Task: estimate the DFT-LDA result for a neutral Be-on-Ni antisite in Be4NiSi in F-43m (24-atom cell).
Answer: electronic DOS in a window of about ±0.4 eV centered on the Fermi energy 0.235 states/eV per atom

Q: What does AM05 give for the (11-20) face of CuNbO$_3$ in R-3c (5.1 Å film)?
A: The electron affinity (EA) is 3.93 eV.

Task: estimate the DFT (PBEsol) result for the (0001) surface of Au2Cu in P-3m1 (19.9 Å film).
Answer: electronic DOS in a window of about ±0.2 eV centered on the Fermi energy 0.292 states/eV per atom

Q: What does DFT-LDA give for the (100) face of PtPdSi$_2$ in Pmn2$_1$ (7.1 Å film)?
A: The mean nearest-neighbor separation is 2.365 angstrom, the film thickness (nucleus to nucleus) is 5.219 angstrom and the min. internuclear distance is 2.334 angstrom.